DFT results

TiCu2Al (space group P4/mmm); HISS (remark: without LO-TO splitting); ω_max(Γ) 282 cm^-1